Calculated properties

rev-vdW-DF2 gives the band of the less bonded N-H stretch of hydrogen-bonded NH2 bonded to Hf and Si (one mode per cell) at the reacting site before the step N-H* + N-HfCl3* → (N)2HfCl2* + HCl (earlier: HfCl4 binds at N-H and loses Cl as HCl) on (0001) surface of β-Si3N4 bearing 6.0 NH2 and 6.0 NH per square nanometer (1.5 nm² cell) (remark: not checked against measurements) a per-cell infrared absorption intensity for light polarized normal to the surface of 0.3 km/mol. DFT-PBEsol predicts that the band of the bend of OH bonded to Si (the lower in wavenumber of 2 such; one mode per cell) at the reacting site after the step O-H* + HfCl4 → O-HfCl3* + HCl on alpha-quartz SiO2(10-10) carrying 7.6 vicinal silanols per square nanometre (1.3 nm² cell) (remark: not checked against measurements; the product may have lower forms; rough, from few k-points) has an infrared band strength per cell, summed over the two in-plane axes of 170 km/mol. r2SCAN+rVV10 predicts that the band of the Si-H stretch of SiH bonded to three Si (one mode per cell) at the reacting site before the step Br* + H* → HBr(g) (at the two atoms of one dimer (Si-Br and Si-H)) on otherwise clean Si(001)-2×1 (2.4 nm² cell) (remark: not checked against measurements) has a per-cell infrared absorption intensity for light polarized normal to the surface of 11 km/mol. rev-vdW-DF2 predicts that the band of the symmetric Si-C stretch of CH3 bonded to Si (one mode per cell) at the reacting site after the step SiMe3Cl → SiMe3* + Cl* on clean (-111) surface of HfO2 in the monoclinic phase (1.3 nm² cell) (remark: not checked against measurements; the product may have lower forms) has a per-cell infrared absorption intensity for light polarized normal to the surface of 0.3 km/mol. rev-vdW-DF2 predicts that the band of the in-plane vibration of H bonded to three Ru (the lower in wavenumber of 2 such; one mode per cell) at the reacting site after the step SiHMe3 → SiMe3* + H* on adsorbate-free Ru(0001) (1.0 nm² cell) (remark: not checked against measurements; the product may have lower forms) has a per-cell infrared absorption intensity for light polarized normal to the surface of 0.3 km/mol. DFT-PBEsol gives the band of the umbrella of CH3 bonded to Ga (mixed with the umbrella of CH3 bonded to two Zn; one mode per cell) at the reacting site after the step AlMe2* → AlMe* + Me* (earlier: AlMe3 monomer dissociates at its bond to Me) on bare a-InGaZnO4 (amorphous InGaZnO4) surface (1.2 nm² cell) (remark: not checked against measurements; one small patch, and a learned potential made the glass; the product may have lower forms) a per-cell infrared absorption intensity for light polarized normal to the surface of 1.0 km/mol. r2SCAN+rVV10 gives the band of the up-and-down vibration of H bonded to three Cu (one mode per cell) at the reacting site after the step EtSH → SEt* + H* (EtSH dissociates at a bond to H) on adsorbate-free Cu(111) (0.9 nm² cell) (remark: not checked against measurements; the product may have lower forms) a per-cell infrared absorption intensity for light polarized normal to the surface of 0.6 km/mol. r2SCAN+rVV10 gives the band of the umbrella of CH3 bonded to Si (3 modes per cell) at the reacting site after the step O-H* + SiMe3(NMe2) → O-SiMe3* + HNMe2 on GaAs(110), with one OH on each top Ga and one H on each top As (1.4 nm² cell) (remark: not checked against measurements; the product may have lower forms) a per-cell infrared absorption intensity for light polarized normal to the surface of 14 km/mol. r2SCAN+rVV10 predicts that the band of the rock of CH3 bonded to N (mixed with the rock of CH3 bonded to C; the lower in wavenumber of 2 such; 4 modes per cell) at the reacting site after the step N-H* + Hf(NEtMe)4 → N-Hf(NEtMe)3* + HNEtMe on AlN(10-10) with 1 ML NH2 atop surface Al and 1 ML H atop surface N (one per site) (0.9 nm² cell) (remark: not checked against measurements; noisy force constants; the product may have lower forms) has a per-cell infrared absorption intensity for light polarized normal to the surface of 3.7 km/mol. r2SCAN+rVV10 predicts that the band of the bend of CH bonded to two C and two Mo (mixed with the C-C stretch of CH bonded to two C and Mo; C-C stretch of CH bonded to two C and two Mo; the 2nd highest in wavenumber of 7 such; one mode per cell) at the reacting site after the step RuCp2 → Ru(C5H5)* + C5H5* on bare Mo(110) (1.1 nm² cell) (remark: not checked against measurements; the product may have lower forms) has a per-cell infrared absorption intensity for light polarized normal to the surface of 0.0 km/mol. rev-vdW-DF2 gives the band of the rock of CH3 bonded to C (mixed with the C-C stretch of CH3 bonded to C; 2 modes per cell) at the reacting site after the step O-H* + Ru(EtCp)2 → O-Ru(EtCp)* + EtCpH on hydroxylated α-Al2O3(0001), with 15.3 bridging OH per nm² (1.4 nm² cell) (remark: not checked against measurements; the product may have lower forms) a per-cell infrared absorption intensity for light polarized normal to the surface of 0.2 km/mol. rev-vdW-DF2 gives the band of the antisymmetric N-C stretch of CH3 bonded to N (mixed with the rock of CH3 bonded to N; 3 modes per cell) at the reacting site after the step C-H* + Hf(NMe2)4 → C-Hf(NMe2)3* + HNMe2 on hydrogen-terminated diamond (111) surface with one H on each surface C (0.9 nm² cell) (remark: not checked against measurements; the product may have lower forms) a per-cell infrared absorption intensity for light polarized normal to the surface of 1.4 km/mol.